| Compound | System | Theory | Remark | Result |
|---|---|---|---|---|
| Ge impurity at the Σ5 (210)[001] symmetric tilt grain boundary in face-centered cubic Rh | one solute atom per 0.81 nm² | DFT (r2SCAN) | not checked against measurements; the host has moments that may be an artifact | surface segregation energy from a substitutional site in bulk Rh, solute left at its as-cleaved site (negative if bound) -1.64 eV |
| Zr at the Rh(111)/3C-SiC(111) coincidence interface with Si-terminated SiC | one solute atom per 0.75 nm², matched at 4:3 surface cells, rotated by 30°, SiC strained by 0.7% and 0.7% | DFT (r2SCAN) | not checked against measurements; an idealized interface, with no sites tried inside the SiC; the conductor would break within itself first | free-surface segregation energy of a substitutional solute in rhodium, segregated to the Rh fracture surface (negative if bound) -0.42 eV |